Calculated properties

1. Pt(111) (clean surface), ordered monolayer of the phosphonic acid C11H25O4P (R-PO(OH)2 → RPO3H* + ½ H2, R = 11-hydroxyundecyl), 3.75 molecules per nm², 1 per cell: r²SCAN+rVV10 on rev-vdW-DF2 geometries (remark: this kind of calculation missed its lab check; such changes were mostly too negative) work function difference (coated minus uncoated) -1.30 eV
2. gaseous AlMe2(O2CH), name: (formato)dimethylaluminium: binary-encounter-Bethe (BEB) theory on Hartree-Fock orbitals with an ωB97M-V threshold (remark: this method missed its lab check) maximum total electron-impact ionization cross section 12.7 Å²
3. diffusion of the pair of substitutional Cl and a vacancy on Si sites along the coincidence interface of Si-terminated CoSi2(111) with β-Si3N4(0001), matched at 4:1 surface cells, rotated by 0°, Si3N4 strained by -1.2% and -1.2%: PBEsol (remark: the same calculation in r2SCAN missed its lab check; an idealized interface; depends on the coverage, as the cell is narrow) [1̄01] migration barrier 2.28 eV, [12̄1] migration barrier 2.28 eV, lowest-direction migration energy relative to bulk 0.56 eV, migration barrier in the easiest direction minus the bulk's, plus the segregation energy -0.83 eV
4. Si₂H₆* dissociation to SiH₃SiH₂* + H* on I/Mo(110) with 6.2 I atoms/nm², 1.12 nm² cell: harmonic transition-state theory on r²SCAN+rVV10//rev-vdW-DF2 (remark: the same calculation in rev-vdW-DF2 missed its lab check on clean surfaces' barriers; it may split as it lands; the saddle is mainly another motion than the bond's breaking; may be too fast, as any rise to the separated fragments isn't counted; a reactant or product has no intact minimum) log10 k_f(200 °C) in s⁻¹ 10.1, log10 k_f(300 °C) in s⁻¹ 10.2, log10 k_f(400 °C) in s⁻¹ 10.3
5. an O vacancy near the interface of amorphous La2O3 on amorphous SiO2, 0.8 Å into the amorphous La2O3 from interface 2, at a site bonded to 3 La + 1 Si: HISS (remark: one site in one model; the defect moves or rebonds away from this site; not converged with the cell's size; the same calculation in HSE06 missed its lab check) +1/0 trap level above the valence band edge of amorphous La₂O₃ 2.74 eV
6. the reaction TiCpCl3* → TiCl3* + (Cp)* on Si-terminated C54-TiSi2(111) precovered with 3.7 N(CH3)2 per nm², 1.36 nm² cell: harmonic transition-state theory on rev-vdW-DF2 (remark: this method missed its lab check on clean surfaces' barriers; the surface itself rearranges; the layer rearranges into a higher form than its reference, and a lower one may exist; a lower path may have been missed; only an estimate, as no saddle converged; may be too fast, as any rise to the separated fragments isn't counted) log10 k_f(200 °C) in s⁻¹ -21.9, log10 k_f(300 °C) in s⁻¹ -15.8, log10 k_f(400 °C) in s⁻¹ -11.5, log10 of the unblocked reaction probability per gas-surface encounter at 300 °C (no blocking by the layer) -27.3
7. InGaZnO₄ (indium gallium zinc oxide) (P2/m, no. 10), In vacancy next to antisite Ga on the Zn sublattice, with its cations ordered, on the In site with 6 O neighbours at a mean 2.19 Å, net spin 1 μB at charge -1 and 0 μB at charge -2: HSE06 (remark: such energies were too low in their lab check) vertical transition energy for radiative electron capture, initial charge state -1 0.52 eV, vertical hole photoionization energy of the defect in charge state -1 2.50 eV
8. gaseous TeO2, name: tellurium dioxide: binary-encounter-Bethe (BEB) theory on G0W0 levels//ωB97X-D3(BJ) (remark: not checked against measurements) Maxwell-averaged electron ionisation rate coefficient ⟨σv⟩ at T_e = 2 eV 1.4e-16 m³/s, Maxwell-averaged electron ionisation rate coefficient ⟨σv⟩ at T_e = 3 eV 1.3e-15 m³/s, Maxwell-averaged electron ionisation rate coefficient ⟨σv⟩ at T_e = 5 eV 9.3e-15 m³/s, Maxwell-averaged electron ionisation rate coefficient ⟨σv⟩ at T_e = 10 eV 5e-14 m³/s
9. initially bare W(110), after adsorbing 4.7 N per nm², reaction NH3(g) → N(surface) + 3/2 H2(g), 0.85 nm² cell: r²SCAN+rVV10 (remark: this method missed its lab check) mean reaction energy between zero coverage and this coverage -1.18 eV
10. α-cristobalite SiO2(101) with 4.9 single silanols per nm², band of the Si-O stretch of O bonded to La and Si (one mode per cell) at the reacting site after the step La-O-H* + HfCl4 → La-O-HfCl3* + HCl (earlier: LaCp3 binds at O-H and loses Cp as CpH, then H2O replaces the grafted group's Cp with OH, releasing CpH (twice)), 1.6 nm² cell: rev-vdW-DF2 (remark: not checked against measurements; the product may have lower forms) infrared intensity I_⊥ (per cell, field perpendicular to the surface plane) 19 km/mol
11. clean Si₀.₅Ge₀.₅(001)-2×1 slab, band of the bend of SiH bonded to two Ge and Si (the lower in wavenumber of 2 such; one mode per cell) at the reacting site after the step BH3(g) → BH2* + H* (at the two atoms of one dimer (bare Si and bare Si)), 2.5 nm² cell: r²SCAN+rVV10 (remark: not checked against measurements; the product may have lower forms) infrared intensity I_⊥ (per cell, field perpendicular to the surface plane) 0.2 km/mol
12. adsorbed Co(CO)₂ on CoAl(110) (mixed Al/Co termination, AlCl precoverage 5.5 nm⁻²), 0.91 nm² cell: RPBE//rev-vdW-DF2 (remark: the same calculation in rev-vdW-DF2 missed its lab check on clean surfaces; the layer rearranges into a higher form than its reference, and a lower one may exist) ΔE_f [Co(s), CH₄(g), H₂O(g), H₂(g) reference] 2.80 eV